Calculated properties

Q: What does r²SCAN+rVV10 give for PaAcBa₂As₄ (space group P2/m)?
A: The volume is 32.2 Å³ per atom.

Q: What does r²SCAN shifted to the HSE06 gap give for In3GaO6 (space group Ia-3)?
A: The onset of direct absorption at 10 per μm is 4.03 eV, the direct absorption at 589 nm is 0.00 per μm and the efficiency of an ideal solar cell 0.5 μm thick by direct absorption is 1.9 %.